According to transition-state theory on r2SCAN+rVV10, the reaction C3H7O* + H* → iPrOH at a full inhibitor layer of isopropanol (bound by iPrOH + OH* → C3H7O* + H2O; 3.6 per nm²) on a-Al2O3 (7.2 OH/nm²) (supercell area of 1.11 nm²) (remark: this method missed its lab check on layers' densities and losses; one patch of a glass that a learned potential made; the slab has a lower form) has a forward Arrhenius activation energy at 250 °C of 0.76 eV, a log10 of the forward-reaction A-factor (in 1/s) at 250 °C of 12.6, a log10 of the forward rate constant in s⁻¹ at 250 °C of 5.3, a common logarithm of the rate coefficient for the reverse process (per second) at 250 °C of 9.4, an Arrhenius activation energy for product desorption into the gas phase at 250 °C of 0.86 eV and a log10 of the product desorption prefactor in s⁻¹ (250 °C) of 17.6.
At the transition-state theory on r2SCAN+rVV10 level, the reaction C4H9S* → C4H8 + SH* at a full inhibitor layer of butanethiol (bound by BuSH → C4H9S* + ½ H2; 5.6 per nm²) on clean TiN (100) facet (supercell area of 1.78 nm²) (remark: this method missed its lab check on layers' densities and losses; with estimated vibrations) shows a forward Arrhenius activation energy at 250 °C of 2.61 eV, a log10 of the forward-reaction A-factor (in 1/s) at 250 °C of 13.6, a log10 of the forward rate constant in s⁻¹ at 250 °C of -11.6 and a common logarithm of the rate coefficient for the reverse process (per second) at 250 °C of -5.4.
According to transition-state theory on rev-vdW-DF2//r2SCAN+rVV10, the reaction C6H6N* + H* → aniline at a full inhibitor layer of aniline (bound by aniline + OH* → C6H6N* + H2O; 3.6 per nm²) on wurtzite-structure (B4) CoO(0001) with 5.7 bridging OH per nm², standing in for the native oxide of cobalt (supercell area of 1.40 nm²) (remark: r2SCAN+rVV10 missed its lab check on layers' densities and losses; a lower path may exist; this method nearly closes the oxide's gap) has a forward Arrhenius activation energy at 250 °C of 0.65 eV, a log10 of the forward rate constant in s⁻¹ at 250 °C of 6.4 and a common logarithm of the rate coefficient for the reverse process (per second) at 250 °C of 10.3.
At the transition-state theory on r2SCAN+rVV10 level, the reaction C11H19O2* + H* → Hthd at a full inhibitor layer of 2,2,6,6-tetramethyl-3,5-heptanedione (enol) (bound by Hthd + OH* → C11H19O2* + H2O; 1.4 per nm²) on a-SiO2 (4.1 OH/nm²) (supercell area of 1.45 nm²) (remark: this method missed its lab check on layers' densities and losses; one patch of a glass that a learned potential made; the reference surface relaxed to a lower form; the slab has a lower form) shows a forward Arrhenius activation energy at 250 °C of 2.47 eV, a log10 of the forward-reaction A-factor (in 1/s) at 250 °C of 13.1, a log10 of the forward rate constant in s⁻¹ at 250 °C of -10.6, a common logarithm of the rate coefficient for the reverse process (per second) at 250 °C of 10.7, an Arrhenius activation energy for product desorption into the gas phase at 250 °C of 1.00 eV and a log10 of the product desorption prefactor in s⁻¹ (250 °C) of 17.5.